When monoclinic GePtZr2 [P21/m] is calculated with r2SCAN+SOC, the volume per atom is 19.4 Å³/atom.